DFT (PBEsol) predicts that SnCd6Ta2C in R-3m, rhombohedral has a net moment of 0.00 μB per atom.
r2SCAN, for the best-conducting or the mean polarisation predicts that SnMoNb2 in P4_2/mmc, tetragonal has an energy of the lowest plasmon for the best-conducting or the mean polarisation of 20.27 eV.
r2SCAN+rVV10 predicts that LuO2H2Cl in P2_1/m, monoclinic has an energy of formation of -2.32 eV per atom.
r2SCAN meta-GGA predicts that NiMgB in Pnma, orthorhombic has a density of 4.49 g/cm³, an energy above competing phases of 87 meV/atom, a cohesive energy of 4.39 eV/atom and a states at Fermi level of 0.32 per eV per atom.